SnSiO₄ (C222₁, orthorhombic)
functional: PBEsol
remark: doubtful
hole mass (harmonic mean over directions): 3.866 m_e

InNaS₂ (R3m, rhombohedral)
functional: MS2
hole mass (harmonic mean over directions): 0.780 m_e

AlBiCu₂OSe₃ (P1, triclinic)
functional: r2SCAN+D3(BJ)-ATM
hole mass (harmonic mean over directions): 1.913 m_e

K4H4TeSSe2 (Cm)
functional: PBEsol
hole mass (harmonic mean over directions): 0.812 m_e
shear modulus (Hill average): 5.17 GPa
Young's modulus (Hill average): 13.72 GPa
Poisson's ratio (Hill average): 0.326
longitudinal speed of sound in a polycrystal: 2.779 km/s

Pb₃SnSe₂Te₂ (R3m, rhombohedral)
functional: r2SCAN+rVV10
remark: doubtful
hole mass (harmonic mean over directions): 0.099 m_e

MgCu2SiSTe3 (Cm)
functional: PBEsol
hole mass (harmonic mean over directions): 0.292 m_e

HgAg₂SiSSe₃ (Cm, monoclinic)
functional: r2SCAN
hole mass (harmonic mean over directions): 0.767 m_e

LiKS (P4/nmm, tetragonal)
functional: PBEsol
remark: doubtful
hole mass (harmonic mean over directions): 1.098 m_e

RbBaHgSb (F-43m)
functional: LDA
hole mass (harmonic mean over directions): 0.347 m_e

Nb₂Pb₃O₈ (R3̄m, rhombohedral)
functional: r2SCAN
hole mass (harmonic mean over directions): 0.929 m_e

IrPbRbH₆ (P3m1, trigonal)
functional: LDA
hole mass (harmonic mean over directions): 1.199 m_e

ScYO₂S (P4mm, tetragonal)
functional: PBEsol
hole mass (harmonic mean over directions): 0.877 m_e
shear modulus (Hill average): 36.03 GPa
Young's modulus (Hill average): 97.15 GPa
elastic constant C11: 200.5 GPa
elastic constant C12: 64.85 GPa

PdRb₂TeSe (Imm2, orthorhombic)
functional: PBEsol
remark: doubtful
hole mass (harmonic mean over directions): 0.913 m_e

Y₂H₂TeSe₃ (Pm, monoclinic)
functional: r2SCAN+D3(BJ)
remark: doubtful
hole mass (harmonic mean over directions): 0.454 m_e

Cs₂RbP (Fm3̄m, cubic)
functional: TASK
hole mass (harmonic mean over directions): 1.278 m_e

Ca₂C₃ (Pnnm, orthorhombic)
functional: PBEsol+D3(BJ)
hole mass (harmonic mean over directions): 1.342 m_e

AgCaTeI (R3̄m, rhombohedral)
functional: SCAN
hole mass (harmonic mean over directions): 0.547 m_e

Ga₂Cu₂Se₃S (C2, monoclinic)
functional: HSEsol
hole mass (harmonic mean over directions): 0.317 m_e
shear modulus (Hill average): 34.47 GPa
Young's modulus (Hill average): 89.95 GPa
highest zone-centre vibration of the computed cell: 346.5 cm⁻¹
energy of mixing from CuGaSe2 and CuGaS2 in the I-42d structure: 4.145 meV/atom
Poisson's ratio (Hill average): 0.304

Rb2CuAgZn2Se4 (C2/m)
functional: PBEsol
remark: doubtful
hole mass (harmonic mean over directions): 0.881 m_e

In2AlGaS4 (C2)
functional: WC
hole mass (harmonic mean over directions): 0.490 m_e

MgLi₂I₄ (C2/m, monoclinic)
functional: PBEsol
hole mass (harmonic mean over directions): 0.676 m_e
shear modulus (Hill average): 6.67 GPa
Young's modulus (Hill average): 17.37 GPa
Poisson's ratio (Hill average): 0.303
longitudinal speed of sound in a polycrystal: 2.415 km/s

In₃AgP₂Te₂ (P4̄m2, tetragonal)
functional: r2SCAN
remark: doubtful
hole mass (harmonic mean over directions): 0.123 m_e

ZnCd₃Se₂Te₂ (R3m, rhombohedral)
functional: PBEsol
remark: doubtful: the gap is so narrow that the bands may be inverted
hole mass (harmonic mean over directions): 0.126 m_e

CsTiO6Cl (P312)
functional: TASK
remark: doubtful
hole mass (harmonic mean over directions): 3.283 m_e

Sn2TiS2Se4 (P-3m1)
functional: r2SCAN+D3(BJ)
hole mass (harmonic mean over directions): 0.495 m_e

Al₄GaN₅ (Imm2, orthorhombic)
functional: SG4
remark: doubtful
hole mass (harmonic mean over directions): 0.895 m_e

LuScIn2N4 (R-3m)
functional: PBEsol
hole mass (harmonic mean over directions): 0.395 m_e
shear modulus (Hill average): 103.2 GPa
Young's modulus (Hill average): 261.9 GPa
elastic constant C11: 367.5 GPa
elastic constant C12: 113.3 GPa

Ga₅In₂P₇ (I4̄m2, tetragonal)
functional: PBEsol
hole mass (harmonic mean over directions): 0.194 m_e
shear modulus (Hill average): 45.12 GPa
Young's modulus (Hill average): 113.7 GPa
elastic constant C11: 147.1 GPa
elastic constant C12: 30.21 GPa

InKRb₂I₂Br₂ (P2/m, monoclinic)
functional: mTASK
remark: doubtful
hole mass (harmonic mean over directions): 1.979 m_e

MgCdAsO₄F (C2/c, monoclinic)
functional: PBEsol
remark: doubtful
hole mass (harmonic mean over directions): 4.622 m_e

AlInCu₂TeSe₃ (P1, triclinic)
functional: HLE17
hole mass (harmonic mean over directions): 0.388 m_e

CsBrI₂ (R3̄m, rhombohedral)
functional: PBEsol
remark: doubtful
hole mass (harmonic mean over directions): 1.493 m_e